{"compound": "Ga3Al2P3Sb2", "space_group": "R3m", "system": "Se substituting for Sb (next to 4 Ga), 1 in 8", "method": "r²SCAN", "lattice constant a [Å]": 4.048, "lattice constant c [Å]": 49.75, "mean distance from the doped site to its 4 nearest neighbours [Å]": 2.571, "change in volume per atom [%]": -0.600}
{"compound": "BiSc2Se", "space_group": "R-3m, No. 166", "system": "Ti_Sc, 1 in 14", "method": "r²SCAN", "lattice constant a [Å]": 4.011, "lattice constant c [Å]": 20.07, "mean distance from the doped site to its 6 nearest neighbours [Å]": 2.825, "change in volume per atom [%]": -0.992}
{"compound": "In4ScY3N8", "space_group": "Cm, No. 8", "system": "Ti_In (site 3 of 4), 1 in 8", "method": "r²SCAN", "lattice constant a [Å]": 21.75, "lattice constant b [Å]": 3.344, "lattice constant c [Å]": 5.773, "mean distance from the doped site to its 6 nearest neighbours [Å]": 2.251, "change in volume per atom [%]": -1.241}
{"compound": "delta′-niobium nitride", "system": "Ti_Nb, 1 in 18", "method": "r²SCAN", "lattice constant a [Å]": 2.968, "lattice constant c [Å]": 5.552, "mean distance from the doped site to its 6 nearest neighbours [Å]": 2.196, "change in volume per atom [%]": -0.606}
{"compound": "TiMg6O8", "space_group": "Fm-3m, No. 225", "method": "r²SCAN", "lattice constant a [Å]": 8.427}
{"compound": "magnesium orthogermanate (Mg2GeO4)", "space_group": "R-3, No. 148", "method": "r²SCAN", "lattice constant a [Å]": 14.23, "lattice constant c [Å]": 9.578}
{"compound": "TiRhAs", "space_group": "P31m", "system": "Mg substituting for Ti, 1 in 9", "method": "r²SCAN", "lattice constant a [Å]": 6.477, "lattice constant c [Å]": 3.732, "mean distance from the doped site to its 11 nearest neighbours [Å]": 2.833, "change in volume per atom [%]": 0.603}
{"compound": "cubic calcium metasilicate perovskite", "space_group": "Pm-3m, No. 221", "system": "Ag_Ca, 1 in 8", "method": "r²SCAN", "lattice constant a [Å]": 3.574, "mean distance from the doped site to its 12 nearest neighbours [Å]": 2.572, "change in volume per atom [%]": 0.280}
{"compound": "Al2Ca2Se5", "space_group": "P-3m1, No. 164", "system": "P_Se (6-fold site), 1 in 20", "method": "r2SCAN+D3(BJ)", "lattice constant a [Å]": 3.980, "lattice constant c [Å]": 16.74, "mean distance from the doped site to its 6 nearest neighbours [Å]": 2.878, "change in volume per atom [%]": -0.412}
{"compound": "Na2TeO3", "space_group": "P21/c", "method": "HSE06", "lattice constant a [Å]": 4.960, "lattice constant b [Å]": 10.30, "lattice constant c [Å]": 6.884}
{"compound": "niobium carbide (NbC)", "space_group": "P-6m2, No. 187", "method": "r²SCAN", "lattice constant a [Å]": 3.058, "lattice constant c [Å]": 2.864, "density [g/cm³]": 7.510, "mean distance to the nearest neighbour [Å]": 2.273, "mean distance from Nb to its 6 nearest neighbours [Å]": 2.273, "observed": "NbC (Fm-3m): density 7.6 g/cm³ (given as specific gravity)"}
{"compound": "Sb2SeTe2", "space_group": "C2/m, No. 12", "method": "rev-vdW-DF2", "lattice constant a [Å]": 20.12, "lattice constant b [Å]": 4.230, "lattice constant c [Å]": 7.323, "density [g/cm³]": 6.194, "mean distance to the nearest neighbour [Å]": 2.934, "β of the conventional cell [°]": 96.29}
{"compound": "Ga4Co2RuY", "space_group": "R-3m, No. 166", "method": "PBEsol", "lattice constant a [Å]": 4.041, "lattice constant c [Å]": 25.54, "density [g/cm³]": 8.092, "mean distance to the nearest neighbour [Å]": 2.518, "shortest distance between two atoms [Å]": 2.442}
{"compound": "Cd2Zn3Te5", "space_group": "Cm", "system": "Cu substituting for Cd (site 2 of 2), 1 in 6", "method": "r²SCAN", "lattice constant a [Å]": 14.68, "lattice constant b [Å]": 4.381, "lattice constant c [Å]": 10.81, "mean distance from the doped site to its 4 nearest neighbours [Å]": 2.586, "change in volume per atom [%]": -2.347}
{"compound": "Ni3Fe3Mn2", "space_group": "P4mm, No. 99", "system": "Co_Ni (next to 4 Fe, 4 Mn and 4 Ni), 1 in 12", "method": "PBEsol", "remark": "doubtful", "lattice constant a [Å]": 3.478, "lattice constant c [Å]": 6.988, "mean distance from the doped site to its 12 nearest neighbours [Å]": 2.462, "change in volume per atom [%]": -0.316}
{"compound": "CuAu3", "space_group": "Pm-3m, No. 221", "method": "r²SCAN", "lattice constant a [Å]": 4.012, "observed": "a = 3.985 Å (cP4)"}
{"compound": "ordered Mg0.5Hg0.5Se", "space_group": "I-42d, No. 122", "method": "r²SCAN", "lattice constant a [Å]": 6.043, "lattice constant c [Å]": 12.19}
{"compound": "InNiPdY", "system": "film with its surfaces parallel to the (110) planes, about 9 Å thick", "method": "PBEsol", "lattice constant a [Å]": 4.642, "lattice constant b [Å]": 6.565, "mean distance to the nearest neighbour [Å]": 2.674, "height between the outermost atoms [Å]": 7.441}
{"compound": "Al5GaAs5Sb", "space_group": "Pm, No. 6", "method": "r²SCAN", "lattice constant a [Å]": 7.051, "lattice constant b [Å]": 4.072, "lattice constant c [Å]": 9.969}
{"compound": "AuZrGe2", "space_group": "P4/nmm, No. 129", "system": "Si_Ge (next to 4 Ge and 4 Zr), 1 in 16", "method": "r²SCAN", "lattice constant a [Å]": 3.902, "lattice constant c [Å]": 9.490, "mean distance from the doped site to its 8 nearest neighbours [Å]": 2.806, "change in volume per atom [%]": -0.383}
{"compound": "ordered Cd0.8Zn0.2S0.2Te0.8", "space_group": "Cm, No. 8", "method": "r²SCAN", "lattice constant a [Å]": 14.81, "lattice constant b [Å]": 4.477, "lattice constant c [Å]": 10.93}
{"compound": "Au5Pd5Mg2", "space_group": "C2/m, No. 12", "method": "r²SCAN", "lattice constant a [Å]": 12.01, "lattice constant b [Å]": 4.035, "lattice constant c [Å]": 8.896}
{"compound": "tantalum (Ta)", "space_group": "Im-3m, No. 229", "method": "r²SCAN", "lattice constant a [Å]": 3.309, "observed": "a = 3.3 Å (bcc, 298 K)"}
{"compound": "Pt3Al", "space_group": "I4/mcm", "method": "r²SCAN", "lattice constant a [Å]": 5.471, "lattice constant c [Å]": 7.885}
{"compound": "Ni2HfSi2", "space_group": "I4/mmm, No. 139", "system": "Ag_Hf, 1 in 5", "method": "r²SCAN", "lattice constant a [Å]": 3.744, "lattice constant c [Å]": 9.596, "mean distance from the doped site to its 16 nearest neighbours [Å]": 2.971, "change in volume per atom [%]": 0.806}
{"compound": "ZnHgCd4Te6", "space_group": "Cm, No. 8", "method": "HSE06", "lattice constant a [Å]": 17.02, "lattice constant b [Å]": 4.584, "lattice constant c [Å]": 10.93}
{"compound": "Nb3VRu4", "space_group": "P4/mmm", "method": "r²SCAN", "lattice constant a [Å]": 2.994, "lattice constant c [Å]": 13.57}
{"compound": "hexagonal delafossite CuScO2", "system": "Sr_Sc, 1 in 8", "method": "r²SCAN", "lattice constant a [Å]": 3.283, "lattice constant c [Å]": 11.36, "mean distance from the doped site to its 6 nearest neighbours [Å]": 2.371, "change in volume per atom [%]": 4.261}
{"compound": "ordered Cd0.375Hg0.625Te", "space_group": "Cm, No. 8", "system": "Bi_Te (site 6 of 8), 1 in 16", "method": "r²SCAN", "lattice constant a [Å]": 30.66, "lattice constant b [Å]": 4.633, "lattice constant c [Å]": 8.037, "mean distance from the doped site to its 4 nearest neighbours [Å]": 2.846, "change in volume per atom [%]": 0.323}
{"compound": "ReTa9Si17", "space_group": "C2, No. 5", "method": "r²SCAN", "lattice constant a [Å]": 14.10, "lattice constant b [Å]": 8.278, "lattice constant c [Å]": 8.187}
{"compound": "CrMoBa2O6", "space_group": "Fm-3m, No. 225", "system": "Nb_Mo, 1 in 4", "method": "r²SCAN", "remark": "doubtful", "lattice constant a [Å]": 8.006, "mean distance from the doped site to its 6 nearest neighbours [Å]": 2.000, "change in volume per atom [%]": 0.585}
{"compound": "InNi6Sb", "space_group": "P-6m2, No. 187", "method": "r²SCAN", "lattice constant a [Å]": 5.246, "lattice constant c [Å]": 4.205}